## AgInGa4S4Se4 (P-42m)
optB88-vdW results
volume: 24.3 Å³/atom